First-principles data

Q: What does GGA-PBEsol give for a neutral vacant indium site (site 2 of 3) in Ca<sub>2</sub>RhIn<sub>8</sub> (#123) (33-atom cell, from the pure elements)?
A: The formation energy is 1.0 eV.

Q: What does optB88-vdW give for a neutral vacant silver site in Mg<sub>2</sub>NiAg (#225) (32-atom cell, from the pure elements) (remark: doubtful: it includes the strain energy of another functional's geometry)?
A: The formation energy is 0.7 eV.

Task: estimate the HSE06 hybrid DFT result for a neutral O interstitial in K3NiO2 (P42/mnm) (24-atom cell, from the pure elements) (remark: doubtful: it includes the strain energy of another functional's geometry).
Answer: formation energy -1.4 eV

Task: estimate the GGA-PBEsol result for a neutral In vacancy (site 6 of 6) in In3PAs2 (P3m1) (48-atom cell, from the pure elements) (remark: doubtful).
Answer: formation energy 3.0 eV

Task: estimate the r2SCAN meta-GGA result for neutral rhodium on the iridium site (site 1 of 2) in MoIr<sub>6</sub>Rh (#187) (24-atom cell, from the pure elements).
Answer: formation energy 0.0 eV

Q: What does TM give for a neutral vacant hafnium site in ordered Hf<sub>0.5</sub>Ti<sub>1.5</sub>C (#164) (36-atom cell, from the pure elements) (remark: doubtful: it includes the strain energy of another functional's geometry)?
A: The formation energy is 5.2 eV.

Q: What does HSE06 hybrid DFT give for a neutral vacant hydrogen site in Ba<sub>8</sub>Sb<sub>4</sub>OH<sub>2</sub> (#139) (30-atom cell, from the pure elements) (remark: doubtful: it includes the strain energy of another functional's geometry)?
A: The formation energy is 1.1 eV.

Q: What does PET-MAD-S 1.6 (machine-learned potential) give for a neutral Au-on-Sb antisite in In2Au4SbBi (I4/mmm) (32-atom cell, from the pure elements)?
A: The formation energy is 0.3 eV.